First-principles data

LaIrGe, thin (001)-oriented layer, ca. 10 Å thick, in the ordered crystal's own setting by PBEsol → calculated bandgap energy 0.0 eV